Calculated properties

Formula; Symmetry; Theory; Result
monoclinic potassium scandium tungstate; C2/c, #15; r2SCAN meta-GGA; "average atomic basin volume of potassium from Bader analysis 17.3 Å^3; average atomic basin volume of scandium from Bader analysis 8.7 Å^3; average atomic basin volume of tungsten from Bader analysis 9.0 Å^3; average atomic basin volume of oxygen from Bader analysis 13.1 Å^3"
Ag14AlSn; Amm2; r2SCAN meta-GGA; "average atomic basin volume of silver from Bader analysis 17.7 Å^3; average atomic basin volume of aluminum from Bader analysis 13.0 Å^3; average atomic basin volume of tin from Bader analysis 20.6 Å^3"